Compound, Symmetry, Method, Result
Ni₄Pt₇, No. 2, DFT (r2SCAN), density of states at the Fermi level 0.83 per eV per atom
FeLa₂RhSi₄, No. 38, DFT (r2SCAN), mass density 6.03 g/cm3